BAs (F-43m), Be_i at the B-terminated core of the 30° Shockley partial, Burgers vector 1/6⟨112⟩, line along ⟨110⟩, glide plane (111), core structure: glide set, with its core atoms paired along the line, one defect per 13.5 Å of line | r2SCAN (remark: this method missed its lab check in Si) | defect–dislocation binding energy for q = 0, positive for attraction: 3.44 eV
SiC (F-43m), Sc_Si at the Si core of the 30° Shockley partial dislocation, Burgers vector 1/6⟨112⟩, line along ⟨110⟩, glide plane (111), core structure: glide set, with its core atoms paired along the line, one defect per 12.3 Å of line | dielectric-dependent r²SCAN hybrid on r²SCAN geometries (remark: the same calculation in r2SCAN missed its lab check in Si) | binding energy to the dislocation (positive = attractive) for a mid-gap Fermi level, charge state +1 at the core and -1 in the bulk: 1.67 eV
Si (Fd-3m), Be interstitial at the Lomer dislocation, Burgers vector 1/2⟨110⟩, line along ⟨110⟩, glide plane (001), core structure: 5/7 ring, one defect per 15.4 Å of line | r2SCAN (remark: this method missed its lab check; may be much too strong, as the cell's other dislocations add to the shear; the clean core has a lower form, which was corrected for; the crystal between the cell's cores is strongly sheared) | binding energy to the dislocation (positive = attractive) for a mid-gap Fermi level, charge state 0 at the core and +1 in the bulk: 0.89 eV | defect–dislocation binding energy for q = +2, positive for attraction: 0.61 eV | defect–dislocation binding energy for q = +1, positive for attraction: 0.59 eV | defect–dislocation binding energy for q = 0, positive for attraction: 1.05 eV
BN (F-43m), B on N's site at the perfect screw dislocation, Burgers vector 1/2⟨110⟩, line along ⟨110⟩, lowest core structure found, one defect per 10.2 Å of line | HSE06 on r²SCAN geometries (remark: the same calculation in r2SCAN missed its lab check in Si) | binding energy to the dislocation (positive = attractive) for a mid-gap Fermi level, charge state 0 at the core and -1 in the bulk: 3.13 eV | defect–dislocation binding energy for q = +1, positive for attraction: 4.31 eV | defect–dislocation binding energy for q = 0, positive for attraction: 3.51 eV | defect–dislocation binding energy for q = -2, positive for attraction: 1.82 eV
InP (F-43m), Si on In's site at the P core of the Lomer edge dislocation, Burgers vector 1/2⟨110⟩, line along ⟨110⟩, glide plane (001), core structure: 5/7 ring, one defect per 16.7 Å of line | r2SCAN (remark: this method missed its lab check in Si; includes the potential of a charged line, which depends on the cell; the crystal between the cell's cores is strongly sheared) | dislocation binding energy for a Fermi level 0.37 eV above the valence band maximum, positive if attractive: 0.82 eV | dislocation binding energy for a Fermi level 0.61 eV above the valence band maximum, positive if attractive: 0.82 eV
AlAs (F-43m), As_Al at the Al core of the 30° Shockley partial dislocation, Burgers vector 1/6⟨112⟩, line along ⟨110⟩, glide plane (111), core structure: glide set, with its core atoms paired along the line, one defect per 16.1 Å of line | r2SCAN (remark: this method missed its lab check in Si; includes the potential of a charged line, which depends on the cell) | dislocation binding energy for a Fermi level 0.69 eV above the valence band maximum, positive if attractive: 1.92 eV | dislocation binding energy for a Fermi level 1.4 eV above the valence band maximum, positive if attractive: 1.29 eV
AlN (P6_3mc), P substituting for N at a mixed (a+c) threading dislocation, b = 1/3⟨11-23⟩, line direction [0001], slip plane (1-100), lowest-energy core found, one defect every 10.0 Å along the line | HSE06 on r²SCAN geometries (remark: the same calculation in r2SCAN missed its lab check in Si; may not be converged with the cell's size) | dislocation binding energy for a Fermi level 1.35 eV above the valence band maximum, positive if attractive: 5.20 eV | dislocation binding energy for a Fermi level 4.15 eV above the valence band maximum, positive if attractive: 4.46 eV
ZnTe (F-43m), Na substituting for Zn at an undissociated screw dislocation, b = 1/2⟨110⟩, ξ ∥ ⟨110⟩, lowest-energy core among those found, 17.3 Å of line per defect | r2SCAN (remark: this method missed its lab check in Si) | dislocation binding energy for a Fermi level 0.12 eV above the valence band maximum, positive if attractive: 1.17 eV | dislocation binding energy for a Fermi level 1.45 eV above the valence band maximum, positive if attractive: 0.84 eV
Mo (Im-3m), He interstitial at a ⟨100⟩ edge dislocation, b = ⟨100⟩, ξ ∥ ⟨011⟩, (011) glide plane, defect repeated periodically every 8.9 Å along the line | r²SCAN on PBEsol geometries (remark: this method missed its lab check in other metals) | defect–dislocation binding energy, positive for attraction: 3.11 eV
GaN (P6_3mc), N-site F at an a-type TED, Burgers vector 1/3⟨11-20⟩, line along [0001], glide plane (1-100), core structure: 8 ring, one defect per 10.4 Å of line | r2SCAN (remark: this method missed its lab check in Si; the clean core has a lower form, which was corrected for; the core shifts or is rebuilt, so it depends on the defects' spacing) | dislocation binding energy for a Fermi level 0.5 eV above the valence band maximum, positive if attractive: 1.96 eV | dislocation binding energy for a Fermi level 2.03 eV above the valence band maximum, positive if attractive: 5.14 eV
C (Fd-3m), H interstitial at the Lomer dislocation, Burgers vector 1/2⟨110⟩, line along ⟨110⟩, glide plane (001), core structure: 5/7 ring, one defect per 10.1 Å of line | r2SCAN (remark: this method missed its lab check in Si; the crystal between the cell's cores is strongly sheared) | defect–dislocation binding energy for q = 0, positive for attraction: 3.95 eV | defect–dislocation binding energy for q = +1, positive for attraction: 3.22 eV | defect–dislocation binding energy for q = -1, positive for attraction: 4.84 eV
W (Im-3m), Sc substituting for W at a ⟨100⟩ edge dislocation, b = ⟨100⟩, ξ ∥ ⟨011⟩, (011) glide plane, defect repeated periodically every 8.9 Å along the line | PBEsol (remark: the same calculation in r2SCAN missed its lab check) | defect–dislocation binding energy, positive for attraction: 1.35 eV
Al (Fm-3m), zinc replacing aluminum at the 60-degree (1/2)⟨110⟩ dislocation, Burgers vector b = 1/2⟨110⟩, ξ = ⟨110⟩, glide on (111), linear defect density of 1 per 8.5 Å | RPBE on PBEsol geometries (remark: the same calculation in r2SCAN missed its lab check) | defect–dislocation binding energy, positive for attraction: 0.06 eV
AlSb (F-43m), Fe_Al at the Sb core of the 30° Shockley partial dislocation, Burgers vector 1/6⟨112⟩, line along ⟨110⟩, glide plane (111), core structure: glide set, with its core atoms paired along the line, one defect per 17.5 Å of line | r2SCAN (remark: this method missed its lab check in Si; includes the potential of a charged line, which depends on the cell) | dislocation binding energy for a Fermi level 0.14 eV above the valence band maximum, positive if attractive: 0.23 eV | dislocation binding energy for a Fermi level 0.78 eV above the valence band maximum, positive if attractive: 0.50 eV
GaAs (F-43m), Ge_Ga at the As core of the 30° Shockley partial dislocation, Burgers vector 1/6⟨112⟩, line along ⟨110⟩, glide plane (111), core structure: glide set, with its core atoms paired along the line, one defect per 16.0 Å of line | HSE06 on r²SCAN geometries (remark: the same calculation in r2SCAN missed its lab check in Si; includes the potential of a charged line, which depends on the cell) | dislocation binding energy for a Fermi level 0.12 eV above the valence band maximum, positive if attractive: 0.02 eV | dislocation binding energy for a Fermi level 0.93 eV above the valence band maximum, positive if attractive: 0.50 eV
GaP (F-43m), In on Ga's site at the P core of the perfect 60° dislocation, Burgers vector 1/2⟨110⟩, line along ⟨110⟩, glide plane (111), core structure: glide set, with a 5/7 ring and a single period, one defect per 15.4 Å of line | dielectric-dependent r²SCAN hybrid on r²SCAN geometries (remark: the same calculation in r2SCAN missed its lab check in Si) | defect–dislocation binding energy for q = 0, positive for attraction: 0.57 eV